DFT results

iridium at the Σ5 (310)[001] symmetric tilt grain boundary in bcc molybdenum, substitutional at the most compressed Mo site, one solute per 0.78 nm² by r²SCAN (remark: this method missed its lab check) -> dopant or impurity segregation energy, bulk Mo substitutional site as zero (negative if trapped) -0.04 eV
Na segregated to the coincidence interface between Mo(001) and TiN(001), one solute atom per 0.79 nm², with TiN strained -0.7% and -0.7% to fit a 8:9 surface-cell match at 45° rotation by r²SCAN (remark: not checked against measurements; an idealized interface, with no sites tried inside the TiN) -> energy change on moving the solute from a substitutional site in bulk Mo to the most stable segregation site -1.82 eV
tin at the coincidence boundary joining the (110) planes of molybdenum and body-centred cubic tantalum, one impurity atom per 0.63 nm², near-coincidence match of 9:8 surface cells, in-plane rotation 19.5°, misfit accommodated by straining the tantalum 1.1% and 1.1% by GGA-PBEsol (remark: not checked against measurements; an idealized interface, with no sites tried inside the Ta; an atom of the conductor has entered the other material) -> energy change on moving the solute from a substitutional site in bulk Mo to the most stable segregation site -0.05 eV
Nb at the coincidence interface of Mo(110) with two sheets of graphene, substituting on the most open Mo site, one solute atom per 1.12 nm², matched at 16:22 surface cells, rotated by 6.2°, graphene strained by -0.1% and -2.6% by r2SCAN+rVV10 (remark: not checked against measurements; an idealized interface, with no sites tried inside the graphene) -> dopant or impurity segregation energy, bulk Mo substitutional site as zero (negative if trapped) -0.57 eV